DFT results

[r2SCAN] YAgSi in P-62m: C11 = 161 GPa, C12 = 51.4 GPa, C13 = 64.0 GPa, C33 = 170 GPa, C44 = 71.2 GPa
[r2SCAN] TiTa4Nb3 in Pmmm: C11 = 244 GPa, C12 = 145 GPa, C13 = 142 GPa, C22 = 231 GPa, C23 = 149 GPa, C33 = 236 GPa
[r²SCAN+rVV10] C4H9CdCl3N2O in P21/c: C44 = 5.6 GPa, C55 = 4.0 GPa, C66 = 10.3 GPa, C15 = -1.0 GPa, C25 = 0.4 GPa, C35 = -1.2 GPa
[r2SCAN] LaIr5Si2 in Immm: C11 = 309 GPa, C12 = 172 GPa, C13 = 162 GPa, C22 = 423 GPa, C23 = 173 GPa, C33 = 337 GPa
[r²SCAN+rVV10] C24H22Na2O12P4 in P-1: C11 = 38.2 GPa, C12 = 20.4 GPa, C13 = 24.3 GPa, C22 = 44.9 GPa, C23 = 16.9 GPa, C33 = 96.9 GPa
[r2SCAN] Mg8AuAl2 in Immm: C44 = 25.1 GPa, C55 = 13.5 GPa, C66 = 40.5 GPa
[r²SCAN+U+rVV10] NiOF3 in P-1: C44 = 19.9 GPa, C55 = 16.8 GPa, C66 = 16.1 GPa, C14 = 3.0 GPa, C15 = 3.2 GPa, C16 = 10.7 GPa
[r²SCAN+U] MgV4O8 in C2: C44 = 70.8 GPa, C55 = 63.5 GPa, C66 = 87.6 GPa, C15 = -7.3 GPa, C25 = -3.4 GPa, C35 = -10.5 GPa
[r2SCAN] CrW3O12 in P1: C24 = 26.8 GPa, C25 = 2.3 GPa, C26 = -0.5 GPa, C34 = 22.3 GPa, C35 = -2.4 GPa, C36 = 2.8 GPa
[r2SCAN] NaC3O3N3H3Cl in P63/mmc: C11 = 88.7 GPa, C12 = 52.5 GPa, C13 = 8.5 GPa, C33 = 35.1 GPa, C44 = 3.7 GPa
[r2SCAN] Cu3NbTe2S2 in Cmm2: C11 = 98.0 GPa, C12 = 23.1 GPa, C13 = 19.7 GPa, C22 = 69.1 GPa, C23 = 15.9 GPa, C33 = 77.9 GPa
[r2SCAN] MgB7 in Imma: C44 = 153 GPa, C55 = 240 GPa, C66 = 189 GPa
[r2SCAN] MnRu2 in C2/m: C44 = 145 GPa, C55 = 124 GPa, C66 = 109 GPa, C15 = -24.9 GPa, C25 = 13.7 GPa, C35 = 4.0 GPa
[r2SCAN] Sc3O2Se2 in C2/m: C44 = 55.7 GPa, C55 = 30.6 GPa, C66 = 75.8 GPa, C15 = -5.3 GPa, C25 = 2.3 GPa, C35 = 13.2 GPa
[r²SCAN+rVV10] C4H8Cl2CuN2O4 in C2/c: C44 = 15.4 GPa, C55 = 11.1 GPa, C66 = 14.5 GPa, C15 = 4.6 GPa, C25 = -2.5 GPa, C35 = -0.2 GPa
[r2SCAN] BaAu2InSn in I-4m2: C11 = 96.6 GPa, C12 = 33.1 GPa, C13 = 57.1 GPa, C33 = 83.9 GPa, C44 = 31.3 GPa, C66 = 19.5 GPa
[r2SCAN] Th3PN3 in R-3: C15 = -7.0 GPa
[r2SCAN] Y3Ni2RhIn3 in P-62m: C11 = 127 GPa, C12 = 84.8 GPa, C13 = 85.7 GPa, C33 = 101 GPa, C44 = 46.5 GPa
[r2SCAN] Co2MnS4 in Fd-3m: C11 = 159 GPa, C12 = 76.0 GPa, C44 = 57.4 GPa
[r2SCAN] Sr2Pd2Ga in Fdd2: C44 = 21.6 GPa, C55 = 22.9 GPa, C66 = 33.8 GPa
[r2SCAN] MgTiTa in P4/nmm: C11 = 150 GPa, C12 = 61.1 GPa, C13 = 67.7 GPa, C33 = 89.7 GPa, C44 = 71.0 GPa, C66 = 59.7 GPa
[r2SCAN] YbAg2 in Imma: C11 = 100 GPa, C12 = 39.4 GPa, C13 = 75.5 GPa, C22 = 80.4 GPa, C23 = 39.1 GPa, C33 = 102 GPa
[r²SCAN+rVV10] C12H12CdN10O2 in P21/c: C46 = 3.7 GPa
[r²SCAN+rVV10] Sr3Si2As4 in C2/c: C44 = 24.2 GPa, C55 = 25.3 GPa, C66 = 50.0 GPa, C15 = 2.0 GPa, C25 = -2.9 GPa, C35 = 4.5 GPa
[r2SCAN] Er2CoGe2 in C2/m: C11 = 175 GPa, C12 = 56.5 GPa, C13 = 38.9 GPa, C22 = 191 GPa, C23 = 75.4 GPa, C33 = 173 GPa
[r2SCAN] Mg3IrAl3Si2 in P-62m: C11 = 139 GPa, C12 = 66.8 GPa, C13 = 74.9 GPa, C33 = 139 GPa, C44 = 50.2 GPa
[r²SCAN+rVV10] La4AsSe2S in P2/m: C46 = 27.5 GPa
[r2SCAN] Ca8RhIn2 in C2/m: C46 = 4.4 GPa
[r2SCAN] WSiO5 in C2/c: C46 = 6.8 GPa
[r2SCAN] Ta4W3Rh in Pmmm: C11 = 402 GPa, C12 = 190 GPa, C13 = 183 GPa, C22 = 385 GPa, C23 = 196 GPa, C33 = 399 GPa
[r²SCAN+rVV10] C5H7N5O6 in P-1: C45 = -4.9 GPa, C46 = -3.1 GPa, C56 = 3.9 GPa
[r2SCAN] LaMg2Pt in Cmcm: C11 = 91.6 GPa, C12 = 50.5 GPa, C13 = 57.9 GPa, C22 = 114 GPa, C23 = 35.6 GPa, C33 = 86.5 GPa